Simulation summary

Formula, Symmetry, System, Method, Remark, E_surf [J m⁻²], experiment
magnesium zinc oxide (MgZn₂O₃), No. 44, "(0 1 0) face, film thickness 9.7 Å", GGA-PBEsol, -, 1.1, -
GaAlO3, R3c, "(11-20) surface, 4.9 Å film", SevenNet-l3i5 (machine-learned potential), -, 1.4, -
Li4NH, I41/a, "(001) surface, 12.3 Å film", GGA-PBEsol, -, 0.9, -
(0 0 1)-oriented tetragonal rutile vanadium dioxide surface, -, film thickness 5.6 Å, MACE-MPA-0 (machine-learned potential), -, 1.1, -
(0 0 1)-oriented B1 indium nitride surface, -, film thickness 14.1 Å, PBE+SOC, doubtful: it includes the strain energy of another functional's geometry, 0.8, -
aluminum (Al), -, "(0 0 1) face, film thickness 16.1 Å", PET-OMat-S (machine-learned potential), -, 0.9, Al (Fm-3m): mean surface energy = 0.98 J/m² (solid-vapor surface)
ruthenium nickel silicide (RuNiSi₄), No. 123, "(1 0 1) face, film thickness 9.6 Å", PET-OMat-S (machine-learned potential), -, 1.1, -
Ag-Cu-Al compound AgCuAl₂, No. 99, "(1 1 0) face, film thickness 7.9 Å", PET-OMat-S (machine-learned potential), -, 1.0, -
(11-20)-oriented ordered ZnS₀.₅Se₀.₅ surface, No. 156, film thickness 9.6 Å, BLYP+D3, doubtful: it includes the strain energy of another functional's geometry, 0.8, -
Zn-Ag compound ZnAg₃, No. 194, "(0001) face, film thickness 9.3 Å", LDA, doubtful: it includes the strain energy of another functional's geometry, 1.1, -
H-LaBO3, P21/m, "(010) surface, 7.7 Å film", r²SCAN, doubtful: it includes the strain energy of another functional's geometry, 1.2, -
(1 0 0)-oriented Co₂CSe surface, No. 31, film thickness 8.3 Å, AM05, doubtful: it includes the strain energy of another functional's geometry, 0.6, -
lanthanum hexaboride (LaB₆), No. 221, "(1 1 1) face, film thickness 4.8 Å", GGA-PBEsol, -, 1.9, -
Nb-Ru-Al compound NbRu₂Al, No. 123, "(1 1 0) face, film thickness 8.8 Å", GGA-PBEsol, doubtful: it includes the strain energy of another functional's geometry, 2.5, -
CuPt-ordered Ga2PAs, R3m, "(11-20) surface, 3.9 Å film", SCAN, doubtful: it includes the strain energy of another functional's geometry, 0.6, -
Co-Fe compound CoFe, No. 65, "(1 0 0) face, film thickness 4.2 Å", LDA, doubtful: it includes the strain energy of another functional's geometry, 3.3, -
titanium aluminide (TiAl), No. 129, "(1 0 0) face, film thickness 5.6 Å", EAM (force field), -, 1.3, -
indium aluminum antimonide (InAl₂Sb₃), No. 44, "(0 1 0) face, film thickness 20.2 Å", PBE+D3(BJ), doubtful: it includes the strain energy of another functional's geometry, 0.7, -
ZrTiN2, R-3m, "(10-10) surface, 3.6 Å film", GGA-PBE, -, 2.5, -
RhNiAs, P4/nmm, "(100) surface, 5.3 Å film", r²SCAN, doubtful: it includes the strain energy of another functional's geometry, 1.6, -
silver antimonide (Ag₃Sb), No. 59, "(1 0 0) face, film thickness 4.8 Å", PBE+D3(BJ), doubtful: it includes the strain energy of another functional's geometry, 0.9, -
CoNiB2, Amm2, "(010) surface, 7.2 Å film", r²SCAN, doubtful: it includes the strain energy of another functional's geometry, 3.0, -
RuPt4, I4/mmm, "(110) surface, 7.8 Å film", GGA-PBE, -, 2.1, -
Al2AsSb, Cm, "(010) surface, 13.2 Å film", LDA, doubtful: it includes the strain energy of another functional's geometry, 0.7, -
Ti-Ni-Al compound TiNiAl₄, No. 38, "(0 1 0) face, film thickness 5.9 Å", PET-OMat-S (machine-learned potential), -, 1.5, -
(0 0 1)-oriented rutile-type silica surface, -, film thickness 9.4 Å, GGA-PBE, doubtful: it includes the strain energy of another functional's geometry, 2.5, "SiO2 (amorphous, fused silica): mean surface energy = 0.3 J/m² (approximate, solid-vapour)"
zinc telluride (ZnTe), -, "(1 1 0) face, film thickness 6.6 Å", WC, doubtful: it includes the strain energy of another functional's geometry, 0.4, "surface energy = 0.56 J/m² ((110) face, fracture energy, fracture experiments)"
(11-20)-oriented ordered In₀.₅Ga₀.₅As₀.₅Sb₀.₅ surface, No. 160, film thickness 6.6 Å, PET-OMat-S (machine-learned potential), -, 0.3, -
(0 1 0)-oriented ordered W₀.₅Mo₀.₅ surface, No. 65, film thickness 8.9 Å, GGA-PBEsol, -, 3.4, -
(0001)-oriented hexagonal yttrium oxide surface, No. 164, film thickness 11.6 Å, GGA-PBEsol, -, 0.9, "Y2O3 (cubic, Ia-3): mean surface energy = 1.66 J/m² (surface enthalpy)"
ZrRuP, Pnma, "(010) surface, 3.9 Å film", r²SCAN, doubtful: it includes the strain energy of another functional's geometry, 2.3, -
(11-20)-oriented WC-type niobium nitride surface, No. 187, film thickness 5.9 Å, GGA-PBEsol, -, 3.2, -